compound & symmetry & system & experiment & method & formation energy [eV per atom] \\
\hline
Fe₂SiO₄ (ferrous orthosilicate) & I4̄2d, no. 122 & - & Fe2SiO4 (Pnma): formation enthalpy -343.7 kcal/mol, or -2.129 eV/atom (298 K) & hybrid DFT (HSE06) & -2.2 \\
Rb₃SeS₂ & Pbam, no. 55 & - & - & r2SCAN+rVV10 & -1.1 \\
MnTe₂ (manganese ditelluride) & Fd3̄m, no. 227 & - & MnTe2 (Pa-3): formation enthalpy -125.6 kJ/mol & DFT (r2SCAN) & -0.4 \\
SmScFe₂Si₂ & P4/nmm, no. 129 & no spin & - & DFT (r2SCAN) & -0.5 \\
Fe₂TeI₃ & P3m1, no. 156 & - & - & hybrid DFT (HSE06) & -0.4 \\
Na₄Mg₄Pb₃ & Immm, no. 71 & - & - & DFT (r2SCAN) & -0.2 \\
U₄Co₃Ni & R3m, no. 160 & - & - & DFT (r2SCAN) & -0.2 \\
Mn₃Ga₂Ge & Amm2, no. 38 & - & - & DFT (r2SCAN) & -0.1 \\
PtAlCrSe₄ & P3̄m1, no. 164 & - & - & r2SCAN+rVV10 & -0.7 \\
Sr₄TaP & F4̄3m, no. 216 & - & - & DFT (r2SCAN) & -0.3 \\
SiTe₃ & Cc, no. 9 & - & - & r2SCAN+rVV10 & 0.0 \\
TiTcO₄ & P2₁2₁2, no. 18 & - & - & r2SCAN+U & -2.5 \\